| formula | space group | case | functional | remark | result |
|---|---|---|---|---|---|
| O-deficient, Be-doped monoclinic ZrO₂ (P21/c), 3.12% of cation sites holding Be and 1.56% of O sites empty for charge neutrality | - | 0 GPa, Zr₃₁BeO₆₃ quasirandom supercell, single configuration | r2SCAN+rVV10 | - | lattice angle β 99.1 deg; volume/cation 35.03 Å3 |
| a free-standing (101) film of 12 cation layers cut from polar orthorhombic (Pca21) HfO2 | - | polar axis c, with 3 H2O taken up on each face and 1 × (H⁺ taken off on the positive face and H⁺ added on the negative face) per 36 Å² cell | r2SCAN+rVV10 | not checked against measurements; some molecules are loosely bound and turn easily; sensitive to the arrangement of H; the k-mesh can miss a band edge | E_vac − E_CBM(bulk) at the positive polar face 2.05 eV; electron affinity χ of the negatively poled surface, referenced to the bulk conduction band minimum 0.87 eV |
| the transition state in the aqueous cleavage of the Ge-H bond of GeH(SiH3)2-H (a cluster model of SiGe) by F⁻ | - | 3 further explicit waters, etchant at 1 mol/L, direct path with no adduct; at this point: Ge-O forms, Ge-H breaks and H transfer | ωB97M-V/SMD//B3LYP-D4 | - | Ge-H Wiberg bond order (bond to the leaving group) 0.04; IAO net charge q(Ge) of the central atom 0.51 e; IAO charge on the leaving H -0.54 e; Wiberg bond index (WBI) for the incipient Ge–O bond 0.04 |
| reaction Ru(acac)* → Ru* + acac* on Ru(10-15) | - | acac: acetylacetonate | rev-vdW-DF2 | this method missed its lab check | activation barrier relative to the adsorbed reactant 0.53 eV |
| amorphous 1:3:6 indium-gallium-zinc oxide | - | O atom (bonded to 1 Ga and 2 Zn at 1.88 to 1.96 Å), sample 3, generated by quenching, no defect introduced | HSE06 on r2SCAN geometries | such values missed their lab check; a learned potential made the glass | nuclear quadrupole coupling constant C_Q of ¹⁷O 2.40 MHz |
| the gas-phase dissociation BuPO3H2 → CH3CH2CH2CH2PO2OH + H | - | parent molecule: butylphosphonic acid | B2GP-PLYP-D3(BJ)//ωB97X-D3(BJ) | not checked against measurements | D_0 4.78 eV |
| CuI | P63mc | - | optB88-vdW//rev-vdW-DF2 | not checked against measurements | enthalpy of formation at 298 K from solid Cu and I2 gas at 1 bar (harmonic approximation) -0.366 eV/atom |
| amorphous SiO₂ with 4.1 OH/nm² | - | inhibitor layer of benzoic acid (bound by PhCOOH + OH* → C7H5O2* + H2O), surface cell area 1.45 nm² | optB88-vdW//r2SCAN+rVV10 | r2SCAN+rVV10 missed its lab check on layers' densities and losses; one patch of a glass that a learned potential made; the slab has a lower form | saturation density of molecules, until sites are exhausted or further molecules bind over 0.7 eV more weakly than the first 3.4 molecules per nm² |
| GaMe3 adsorbed on bare TiN(111), ending in Ti | - | non-dissociative adsorption, θ = 1.08 nm⁻² | r2SCAN+rVV10 | the slab's magnetism is unchecked; the slab's magnetism is probably much exaggerated; at best metastable, as a reacted form is lower in r2SCAN+rVV10 | shortest Ga-Ti bond length between adsorbate and surface 2.69 Å; shortest C-Ti bond length between adsorbate and surface 2.61 Å; shortest H-Ti bond length between adsorbate and surface 2.15 Å; largest Ga-C bond length change, adsorbed minus free molecule 0.058 Å; largest C-H bond length change, adsorbed minus free molecule 0.031 Å |
| gaseous VCl3(OH) | - | - | PBE0-D3(BJ) | - | permanent dipole moment 1.94 D; energy of the highest-lying occupied molecular orbital -7.87 eV; calculated HOMO/LUMO gap, ΔEH-L 3.60 eV; ZPE 45.5 kJ/mol; standard molar entropy at 298 K 378 J/(mol K); harmonic IR peak position of the most intense band 491 cm⁻¹ |
| β-Si₃N₄(0001) bearing 6.0 NH₂ groups and 6.0 NH groups per nm² | - | reaction N-H* + Si(nPr)Cl3 → N-Si(nPr)Cl2* + HCl (first ligand exchange), 1.50 nm² supercell | ωB97M-V//r2SCAN+rVV10 with a CCSD(T) cluster correction | r2SCAN+rVV10 missed its lab check on barriers; other bonds change too | reverse activation energy from the adsorbed products 1.14 eV; effective energy barrier including the desorption step (largest climb from any state to any later state) 0.86 eV |
| B₂CLaRh₂ | I4/mmm | geometry optimized at the r²SCAN level | DFT-PBEsol | - | ballistic conductance per unit area across the (001) plane 0.473 ×10¹⁵ S/m²; ballistic conductance per unit area across the (100) plane 0.601 ×10¹⁵ S/m²; ballistic conductance per unit area across the (110) plane 0.577 ×10¹⁵ S/m²; ballistic conductance per unit area across the (101) plane 0.579 ×10¹⁵ S/m²; ballistic conductance per unit area across the (111) plane 0.571 ×10¹⁵ S/m² |
| SiH₂F* on Ir(211) | - | - | rev-vdW-DF2 | a pose with a barely broken bond is lower; some starts fell apart, so it may be short-lived | Bader net charge Q_ads 0.40 e; Δφ on adsorption at 1.09 nm² per adsorbate 0.01 eV; highest harmonic vibrational frequency of the adsorbate 2146 cm⁻¹ |
| Σ13 (510)[001] symmetric tilt grain boundary in θ-CuAl2 | - | - | DFT-r2SCAN | not checked against measurements; a lower structure may exist; sensitive to the k-points | σGB (grain boundary energy) 0.468 J m⁻²; excess volume normalized by grain boundary area 0.02 Å |
| gaseous ZnBr2⁻ | - | doublet, anion of: zinc dibromide | ωB97X-D3(BJ) | - | harmonic frequency ω_1 (of 3 modes, lowest first) 64 cm⁻¹; harmonic frequency ω_2 (of 3 modes, lowest first) 199 cm⁻¹; harmonic frequency ω_3 (of 3 modes, lowest first) 235 cm⁻¹ |
| OH* → H* + O* on O-precovered Rh(111) (11.9 O atoms/nm²) | - | supercell area of 1.01 nm² | rev-vdW-DF2 | not checked against measurements | energy of reaction with all species adsorbed separately 0.61 eV |
| Mo (110), bare | - | reaction [C4H9S]* + Mo(NtBu)2(NMe2)2 → NMe2* + [C4H9S]Mo(NtBu)2(NMe2) (Mo(NtBu)2(NMe2)2 = bis(tert-butylimido)bis(dimethylamido)molybdenum) at a full inhibitor layer of butanethiol (bound by BuSH → C4H9S* + ½ H2; 5.9 per nm²), surface cell area 1.54 nm² | rev-vdW-DF2//r2SCAN+rVV10 | not checked against measurements; a surface atom is drawn up, over an unknown barrier; an inhibitor lifts off the surface, over an unknown barrier; from a constrained structure, not a true saddle | ETS relative to the separated reactants 8.00 eV; surface reaction barrier starting from the adsorbed state 8.57 eV |
| the transition state of the gas-phase silylation Ga(CH3)3 + Si2H6 → Ga(SiH3)(CH3)2 + SiH3CH3 | - | singlet path | ωB97X-D3(BJ) | - | r(Ga–C) for the bond being broken 2.17 Å; Mayer bond index of the breaking Ga···C bond 0.49; Si···Si distance (breaking bond) 2.67 Å; MBO of the breaking Si–Si bond 0.52; distance between the Ga and Si atoms of the bond being made 2.48 Å; MBO of the forming Ga–Si bond 0.48 |
| Cu_i in amorphous ZrSiO₄ | - | Fermi level at the middle of the band gap | HSE06 on r2SCAN geometries | not checked against measurements; a learned potential made the glass | stable charge state q 1 e |
| antipolar orthorhombic (Pbca) HfO2 with Ce on 25% of the cation sites | - | stress-free, one quasi-random Hf24Ce8O64 cell | DFT-PBEsol | not checked against measurements | calculated band gap (counting any defect levels) 2.04 eV |
| InGaZnO₄ quenched into the amorphous state at 3 K ps⁻¹ | - | H atom (neighbours Zn at 1.68 Å (which has 4 O), Ga at 2.11 Å (5 O); nearest O at 2.34 and 2.36 Å) with the most spin in its sphere at interstitial H (charge 0; as H on metal; nearest metals Zn at 1.7 Å, Ga at 2.1 Å, Ga at 2.6 Å, In at 2.9 Å and In at 3.3 Å) | DFT-r2SCAN | a learned potential made the glass; the structure isn't a minimum in HSE06; this form is never the stable one in HSE06 | isotropic ¹H HFCC 807 MHz; ¹H A-tensor principal value (smallest by absolute value) 804 MHz; middle eigenvalue of the ¹H hyperfine matrix (ordered by magnitude) 806 MHz; principal value of A(¹H) with the largest magnitude 811 MHz |
| CH₃N* → CH₃* + N* on W(110) | - | - | rev-vdW-DF2 | this method missed its lab check | activation barrier relative to the adsorbed reactant 1.59 eV |
| dissociative electron attachment to gas-phase ZrH₂Cl₂ yielding Cl⁻ and ZrH₂Cl | - | - | ωB97M-V//ωB97X-D3(BJ) | not checked against measurements; a structure keeps a stray imaginary mode | Eth (thermochemical, 0 K) 1.61 eV |
| the reaction CH3CH(CH3)NC(CH3)(O)NCH(CH3)CH3* → iPr-amd* + O* on Cu(111) | - | iPr-amd: N,N'-diisopropylacetamidinate | r2SCAN+rVV10//rev-vdW-DF2 | the same calculation in rev-vdW-DF2 missed its lab check | activation barrier relative to the adsorbed reactant 0.04 eV |